Calculations on the initial uptake of tricarbonyl(2,3-dimethylbutadiene)ruthenium with no inhibitor on bare Ru(0001) versus 4H-SiC(0001), with one H on each top Si atom (p_precursor = 10 Pa) with transition-state theory on rev-vdW-DF2//r2SCAN+rVV10 (no better than guessing on published processes) (remark: this method missed its lab check on sticking probabilities; first steps on ideal surfaces, not a film's selectivity; this approach missed its lab check on selectivity; uptake on Ru(0001) may be too high) yield a log10 uptake-rate selectivity of Ru(0001) over H-terminated SiC at 150 °C of 20.6, a log10 uptake-rate selectivity of Ru(0001) over H-terminated SiC at 250 °C of 17.5 and a log10 uptake-rate selectivity of Ru(0001) over H-terminated SiC at 350 °C of 15.3.